CaCuP (space group P63/mmc), r2SCAN structure
functional: PBEsol + Boltzmann transport with a constant mean free path
remark: the same calculation in r2SCAN missed its lab check; it has a gap, or nearly one, in some functional, so may be no metal; a component's sign depends on the scattering that is assumed; so anisotropic that a polycrystal's value can lie far from the mean
initial slope dρ_H/dB of the ordinary Hall resistivity for B ∥ a at 295 K (negative if electron-like): -80.6 ×10⁻¹⁰ m³/C
low-field ordinary Hall coefficient R$_{H}$ at 295 K for B ∥ c: 33.7 ×10⁻¹⁰ m³/C
direction-averaged ordinary low-field Hall coefficient R$_{H}$ at 295 K (negative for electrons): -42.5 ×10⁻¹⁰ m³/C

amorphous indium gallium zinc oxide with an atomic ratio of In:Ga:Zn = 2:2:1, O atom (bonded to 2 In and 1 Ga; 3.80 Å from the defect) at interstitial H (charge -1; as a hydroxyl; nearest metals Zn at 2.3 Å, Ga at 2.4 Å, Ga at 2.4 Å, In at 2.8 Å and In at 2.9 Å)
functional: r2SCAN
remark: not checked against measurements; a learned potential made the glass; it may ionize in a larger cell; metals trap two of the electrons, and in HSE06 such forms are almost never as stable as charge +1; without the cell's charged background, about 0.2 eV higher per unit of positive charge; with the core hole its sign may differ
O 1s binding energy shift without final-state effects, relative to the O average in the defect-free film: -0.25 eV
change in the atom's initial-state O 1s binding energy on introducing the defect: -0.01 eV

gas-phase reaction cyclo[CH2CH2CH2CHCH] → cyclo[CH2CH2CHCHCH] + H
functional: PBE0-D3(BJ)
remark: not checked against measurements
enthalpy of reaction at 298 K: 331.0 kJ/mol
ΔS$_{reaction}$ (T = 298 K, P = 1 bar): 116 J/(mol K)

amorphous Si$_{3}$N$_{4}$ with 4.3×10¹⁴ cm⁻² NH$_{2}$ and 4.3×10¹⁴ cm⁻² NH, reaction N-H* + Ru(acac)3 → N-Ru(acac)2* + Hacac (Ru(acac)3 = tris(acetylacetonato)ruthenium), in-plane cell area 2.33 nm²
functional: optB88-vdW//r²SCAN+rVV10
remark: not checked against measurements; its edge-sharing tetrahedra may be unusually reactive; one patch of a glass that a learned potential made; the slab has a lower form
ΔE, separated reactants → adsorbed products: -0.34 eV
ΔE$_{r}$ for non-interacting reactants going to non-interacting products: 0.59 eV
ΔE$_{r}$ for non-interacting reactants going to non-interacting products, with the surface annealed: -0.18 eV
energy of desorption of the volatile product: 0.93 eV

a-SiO$_{2}$ functionalized with OH at 4.1 groups/nm², intact adsorbed Si2Cl6, adsorbed at a surface density of 0.69 × 10¹⁴ per cm²
functional: r²SCAN on r²SCAN+rVV10 geometries
remark: one small patch, and a learned potential made the glass; the surface is metastable, as it has a lower form
adsorbate-induced VL shift vs. the surface before adsorption: -0.04 eV

oxygen vacancy (V_O) in the vicinity of the β-Ga$_{2}$O$_{3}$($\bar{2}$01)/amorphous Al$_{2}$O$_{3}$ interface, 0.7 Å into the amorphous Al2O3 from interface 2, total charge +1, reaction: H in the O vacancy → the vacancy + H on a nearby anion
functional: r2SCAN
remark: one path at one site in one model; the end is hardly a minimum; the products have a lower arrangement; only H's modes are counted, with one too many at the saddle; not checked against measurements
ZPE correction to the forward barrier (H): 0.008 eV
zero-point energy contribution to the forward reaction barrier for deuterium: 0.006 eV
zero-point correction to the reverse barrier with hydrogen: -0.046 eV
zero-point energy correction to the reverse barrier for deuterium: -0.033 eV
ΔE$_{ZPE}$ (reaction, H): 0.054 eV
ΔE$_{ZPE}$ (reaction, D): 0.038 eV

bare Si(111), with adatoms and rest atoms (2×2), recoil ejection of Si from the surface, kick along the outward normal to the Si atom, which has 3 Si-Si bonds to the surface and lies 0.70 Å below the highest atom, 1.54 nm² cell at 0 K
functional: r²SCAN molecular dynamics
remark: not checked against measurements
outward kinetic energy of escaped silicon (estimated, 7.681 eV recoil): 0.28 eV
outward kinetic energy of escaped silicon (estimated, 9.456 eV recoil): 2.28 eV

polar orthorhombic (Pca21) HfO$_{2}$ with Ca on 6.25% of the cation sites and compensating vacancies on 3.12% of the O sites, (111) thin film under 0% biaxial strain, one quasirandom Hf$_{30}$Ca$_{2}$O$_{62}$ supercell
functional: r²SCAN+rVV10
effective coordination number of calcium: 5.9
average bond length l$_{av}$ of Ca: 2.304 angstrom
effective coordination number of hafnium: 6.6
average bond length l$_{av}$ of Hf: 2.124 angstrom
effective coordination number of oxygen: 3.4
average bond length l$_{av}$ of O: 2.129 angstrom

N in place of one Ir atom 2.2 Å below the Ir(111) surface, N relaxes off the site
functional: r²SCAN+rVV10 on rescaled rev-vdW-DF2 geometries
remark: the same calculation in rev-vdW-DF2 missed its lab check on pure metals
ΔE$_{sub}$ (N from NH$_{3}$(g) − 3/2 H$_{2}$(g), Ir to Ir(s)): 4.00 eV
seg. energy (ref. like site at depth 4.4 Å, negative favors this site): -0.72 eV

gas-phase reaction [Ag(Me-amd)]2 → 2 Ag(Me-amd), Me-amd: N,N'-dimethylacetamidinato
functional: PBE0-D3(BJ)
remark: not checked against measurements
heat of dissociation at 298 K: 300.0 kJ/mol
entropy of reaction, ΔS$_{rxn}$ (T = 298 K, P = 1 bar): 226 J/(mol K)

L12 Al3Sc (space group Pm-3m), Ge on Al's site
functional: PBEsol
remark: not checked against measurements
lowest eigenvalue of the elastic dipole tensor (positive for lattice expansion): -1.0 eV
intermediate eigenvalue of the elastic dipole tensor (positive for lattice expansion): -1.0 eV
largest principal value of the elastic dipole tensor (positive for lattice expansion): 0.5 eV

polar orthorhombic hafnium oxide (space group No. 29), Si-for-Hf substitution adjacent to an interstitial H atom, lowest formation energy configuration for each q
functional: DD-r²SCAN
remark: not checked against measurements
lowest diagonal component of the elastic dipole tensor in its principal axes, for charge state -1 and a Fermi level at the valence band edge (positive if it swells the crystal): 9.1 eV
middle of the three eigenvalues of the elastic dipole P, charge state q = -1, Fermi level pinned at the VBM, P > 0 for expansion: 9.9 eV
elastic dipole tensor, max. principal value (q = -1, E$_{F}$ at VBM, > 0 for expansion): 14.1 eV